Crystal; Case; Functional; Remark; Result
methylated amorphous SiO2 with 2.8 Si-CH3/nm² and 1.4 OH/nm² (model of SiOCH); benzoic acid adsorbed, supercell area of 1.45 nm²; r²SCAN+rVV10; "one patch of a glass that a learned potential made; the slab may have a lower form"; "difference in cell dipole moment, after minus before adsorption (positive if its positive end points outward) 0.15 e Å; zero-point correction to the adsorption energy, ΔE_ZPE 0.05 eV; harmonic adsorption entropy at 250 °C and 1 bar -190 J/(mol K)"
amorphous Si3N4 with 4.3×10¹⁴ cm⁻² NH2 and 4.3×10¹⁴ cm⁻² NH; octylphosphonic acid adsorbed, supercell area of 2.33 nm²; r²SCAN+rVV10; "one patch of a glass that a learned potential made; the slab has a lower form"; "difference in cell dipole moment, after minus before adsorption (positive if its positive end points outward) -0.31 e Å; zero-point correction to the adsorption energy, ΔE_ZPE 0.03 eV; harmonic adsorption entropy at 250 °C and 1 bar -269 J/(mol K)"
a-Al2O3 with a surface OH coverage of 7.2 per nm²; benzotriazole adsorbed, supercell area of 1.11 nm²; r²SCAN+rVV10; "includes a surface proton's move; one patch of a glass that a learned potential made; the slab has a lower form"; "difference in cell dipole moment, after minus before adsorption (positive if its positive end points outward) 0.52 e Å; zero-point correction to the adsorption energy, ΔE_ZPE 0.07 eV; harmonic adsorption entropy at 250 °C and 1 bar -197 J/(mol K)"
bare Cu(111) surface; C6H6 adsorbed, supercell area of 0.88 nm²; r²SCAN+rVV10; -; "difference in cell dipole moment, after minus before adsorption (positive if its positive end points outward) 0.42 e Å; work function change upon adsorption -0.85 eV; zero-point correction to the adsorption energy, ΔE_ZPE 0.00 eV; harmonic adsorption entropy at 250 °C and 1 bar -128 J/(mol K)"
clean TiN (100) facet; phenylphosphonic acid adsorbed, supercell area of 1.16 nm²; r²SCAN+rVV10; -; "difference in cell dipole moment, after minus before adsorption (positive if its positive end points outward) -0.32 e Å; work function change upon adsorption 0.46 eV; zero-point correction to the adsorption energy, ΔE_ZPE -0.05 eV; harmonic adsorption entropy at 250 °C and 1 bar -235 J/(mol K)"
bare Ru(0001); dichlorobis(cyclopentadienyl)hafnium adsorbed, 1.01 nm² cell; r²SCAN+rVV10; -; "difference in cell dipole moment, after minus before adsorption (positive if its positive end points outward) 0.95 e Å; work function change upon adsorption -1.75 eV; zero-point correction to the adsorption energy, ΔE_ZPE -0.05 eV; harmonic adsorption entropy at 250 °C and 1 bar -199 J/(mol K)"
a-HfO2 with a surface OH coverage of 6.7 per nm²; 2,2,6,6-tetramethyl-3,5-heptanedione (enol) adsorbed, supercell area of 2.39 nm²; r²SCAN+rVV10; one patch of a glass that a learned potential made; "difference in cell dipole moment, after minus before adsorption (positive if its positive end points outward) 0.59 e Å; zero-point correction to the adsorption energy, ΔE_ZPE 0.00 eV; harmonic adsorption entropy at 250 °C and 1 bar -209 J/(mol K)"